DFT results

Crystal; System; Theory; Remark; Quadrupole coupling C_Q of ¹⁷O [MHz]; Field-gradient asymmetry η
amorphous InGaZnO4; "O atom (bonded to 3 Ga; 2.84 Å from the defect) at interstitial H (charge -1; as H on metal; nearest metals In at 1.9 Å, In at 1.9 Å, Ga at 2.8 Å, Ga at 2.8 Å and Zn at 3.2 Å)"; r2SCAN; "such values missed their lab check; a learned potential made the glass; usually not the lowest form at this charge; includes a lasting rearrangement of the glass"; 6.37; 0.19